Simulation summary

Q: What does DFT (PBEsol) give for trigonal ordered Sn1.5Ge0.5C [P3m1, #156] (at 12 GPa)?
A: The volume change is -10.97 %.

Task: estimate the PET-MAD-S 1.6 (machine-learned potential) result for PbSi3Ge4 [Pm].
Answer: incompressibility 65 GPa

Task: estimate the revTPSS result for Pb3GeSn2 [Imm2] (+4.5% shear strain between [100] and [010]).
Answer: DOS within ~0.2 eV of EF 0.250 states/eV per atom

Task: estimate the PET-MAD-S 1.6 (machine-learned potential) result for rhombohedral NaAsNCl [R3m, #160] (remark: without LO-TO splitting).
Answer: top zone-centre optical mode 486 cm^-1

Task: estimate the SCAN result for Ga3BSb4 [R3m] (remark: doubtful: it includes the strain energy of another functional's geometry).
Answer: E_f 0.09 eV atom⁻¹

Task: estimate the PET-MAD-S 1.6 (machine-learned potential) result for rutile SnO2.
Answer: frequency of the lowest Γ-point optical mode (negative values denote imaginary frequencies) 116.0 cm^-1

Task: estimate the DFT (PBEsol) result for trigonal Al2InP2As [P3m1, #156].
Answer: frequency of the lowest Γ-point optical mode (negative values denote imaginary frequencies) 53.70 cm^-1

Q: What does DFT (PBEsol) give for tetragonal NbZrN2 [P4/mmm, #123]?
A: The E_f is -1.58 eV atom⁻¹.